Computed values

We ran r2SCAN meta-GGA on strontium silicofluoride (space group #148) and found that its distance to the next valence band is 0.00 eV. When Tl2Ag2ThS4 (space group #12) is calculated with r2SCAN+rVV10, the distance to the next valence band is 0.07 eV. When NaTl3(SeO3)2 (space group #164) is calculated with r2SCAN meta-GGA, the distance to the next valence band is 0.00 eV. We ran r2SCAN meta-GGA on silver(I) hexafluoroantimonate (space group #148) and found that its distance to the next valence band is 0.00 eV. When C3H8ClNO2 (space group #19) is calculated with r2SCAN+rVV10, the distance to the next valence band is 0.00 eV. When Na2ZrGeSe4 (space group #10) is calculated with r2SCAN meta-GGA, the distance to the next valence band is 0.95 eV. We ran r2SCAN meta-GGA on Ag7PSe6 (space group P213) and found that its distance to the next valence band is 0.00 eV. We ran r2SCAN meta-GGA on Rb3PmF6 (space group #14) and found that its distance to the next valence band is 0.00 eV. When calcium magnesium dioxide (space group #59) is calculated with r2SCAN meta-GGA, the distance to the next valence band is 0.00 eV. We ran r2SCAN+rVV10 on ordered TeBr0.5Cl0.5 (space group #12) and found that its distance to the next valence band is 0.46 eV. We ran r2SCAN+rVV10 on LaHI2 (space group #160) and found that its distance to the next valence band is 0.30 eV. We ran r2SCAN meta-GGA on Cs3SiF7 (space group P4/mbm) and found that its distance to the next valence band is 0.00 eV. When Tl3NbBr2F6 (space group #164) is calculated with r2SCAN meta-GGA, the distance to the next valence band is 1.24 eV. When KYP2O7 (space group P21/c) is calculated with r2SCAN meta-GGA, the distance to the next valence band is 0.00 eV. We ran r2SCAN meta-GGA on La2MgO4 (space group #64) and found that its distance to the next valence band is 0.00 eV. When Cs5AgSb2 (space group #166) is calculated with r2SCAN+rVV10, the distance to the next valence band is 0.23 eV. When C8H13NO3 (space group #2) is calculated with r2SCAN+rVV10, the distance to the next valence band is 0.02 eV. We ran r2SCAN meta-GGA on Li6Ac2O5(O2) (space group P-1) and found that its distance to the next valence band is 0.14 eV. When Tl3NdPm2Te6 (space group C2/m) is calculated with r2SCAN+rVV10, the distance to the next valence band is 0.90 eV. When Cs2Al2O(OH)6 (space group #41) is calculated with r2SCAN meta-GGA, the distance to the next valence band is 0.00 eV. We ran r2SCAN meta-GGA on SrPdUO6 (space group P-31c) and found that its distance to the next valence band is 0.00 eV. We ran r2SCAN meta-GGA on Li2BaSiS4 (space group #121) and found that its distance to the next valence band is 0.31 eV. We ran r2SCAN meta-GGA on KRhPbH6 (space group #216) and found that its distance to the next valence band is 0.83 eV. When Sr2UO5 (space group #14) is calculated with r2SCAN meta-GGA, the distance to the next valence band is 0.00 eV. We ran r2SCAN+rVV10 on Cs3Pb2SnCl9 (space group #164) and found that its distance to the next valence band is 2.66 eV. We ran r2SCAN+rVV10 on Ba4SbSe2Br (space group #139) and found that its distance to the next valence band is 0.00 eV. When La2InSbO7 (space group #74) is calculated with r2SCAN meta-GGA, the distance to the next valence band is 0.37 eV. We ran r2SCAN+rVV10 on SnF2 (space group P-3m1) and found that its distance to the next valence band is 1.09 eV. We ran r2SCAN meta-GGA on KInF3 (space group #12) and found that its distance to the next valence band is 2.68 eV. We ran r2SCAN meta-GGA on Na3(SeO4)F (space group #215) and found that its distance to the next valence band is 0.00 eV. When ZnGa2Te2S2 (space group P1) is calculated with r2SCAN+rVV10, the distance to the next valence band is 0.25 eV. When Tl3VSe2S2 (space group #42) is calculated with r2SCAN+rVV10, the distance to the next valence band is 0.30 eV.